Simulation summary

Q: What does r2SCAN give for orthorhombic Ga3B2P5 (#44)?
A: The electron band mass is 0.31 m₀.